Within HISS, an O vacancy in amorphous InGaZnO4 (168-atom sample no. 5, Fermi level at the conduction band minimum, against ½O2) (remark: a learned potential made the glass; not checked against measurements; corrected for the glass's own relaxation) is found to have a formation energy at the most stable site (charge +2) of 3.47 eV.